First-principles data

Q: What does r²SCAN+rVV10 give for CsRbCd$_3$Te$_4$(010) surface (space group Ima2)?
A: The surface energy per unit area is 0.35 J m-2.

Task: estimate the Boltzmann equation in PET-MAD, on a structure that the potential relaxed and DFT didn't result for MgBeS$_2$ (space group I-42d) (temperature: 300).
Answer: mean LTC at room temperature (phonon Boltzmann equation, machine-learned force field) 24.58 W/(m·K), κ$_L$ along the highest-κ$_L$ direction (BTE, MLIP, 300 K) 25.98 W/(m·K), Boltzmann-transport lattice thermal conductivity κ$_l$ along the poorest-conducting direction at room temperature from a machine-learned force field 21.80 W/(m·K), anisotropy factor κ$_{lat}$(max)/κ$_{lat}$(min) at room temperature from the BTE with MLIP force constants 1.19, orientation-averaged phonon thermal conductivity at room temperature excluding phonon-isotope scattering (BTE with MLIP force constants) 25.58 W/(m·K) and MLIP-predicted mean relative line width of the phonon modes at room temperature from the Peierls-Boltzmann equation 0.54 %

Q: What does HSE06 give for KP3 (space group R3)?
A: The E$_f$ is -0.37 eV/atom.

Q: What does r2SCAN give for Zr$_4$O$_5$F (space group P-42m)?
A: The rigidity modulus is 104 GPa and the E is 270 GPa.

Task: estimate the anisotropic Eliashberg theory in r²SCAN result for Zr$_4$NbN$_5$ (space group I4/m).
Answer: superconducting transition temperature from anisotropic Eliashberg theory with the r2SCAN functional 15.0 K

Task: estimate the optB86b-vdW result for Mo2SiSe2S4 (space group P3m1).
Answer: E$_f$ -0.74 eV/atom

Q: What does isotropic Eliashberg theory in r²SCAN give for ScNb2CN2 (space group P-3m1) (spin-orbit: if heavy)?
A: The isotropic Migdal–Eliashberg critical temperature is 10.9 K.

Q: What does r2SCAN give for ordered Ga$_{1.5}$Al$_{0.5}$O$_3$ (space group R-3)?
A: The E$_f$ is -2.34 eV/atom.

Task: estimate the rev-vdW-DF2 result for GaSnSe (space group P-3m1).
Answer: E$_f$ -0.27 eV/atom

Q: What does r2SCAN give for 4H-GaN?
A: The density ρ is 6.09 g/cm^3, the formation energy ΔE$_{cp}$ relative to the most competing phases is -621 meV atom⁻¹ and the energy of cohesion is 4.44 eV/atom.
Measurements on GaN (hexagonal, P63mc) find a density of 6.1 g/cm³ (293 K). Measurements on GaN (wurtzite, P63mc) find a cohesive energy of 203 kcal/mol.

Q: What does r2SCAN give for a (10-1) slab of GeK2S4Zn (space group C2/c)?
A: The surface energy per unit area is 0.13 J m-2.

Q: What does r2SCAN give for RhBi$_3$ (space group Im-3)?
A: The density ρ is 10.62 g/cm^3, the formation energy ΔE$_{cp}$ relative to the most competing phases is -11 meV atom⁻¹, the energy of cohesion is 3.25 eV/atom and the D(E$_F$) is 0.068 per eV per atom.
As measured, RhBi3 (Pnma) has a density of 11.34 g/cm³ (powder, 293 K, annealed at 250 C, immersion in CCl4).